Simulation summary

* an α-In2Se3-type monolayer of Ga2SSe2 (Se-Ga-S-Ga-Se from the bottom), in a form with both metals fourfold, on the polar form's lattice: DFT-LDA (remark: not checked against measurements) energy relative to the polar form 88.32 meV per 5-atom cell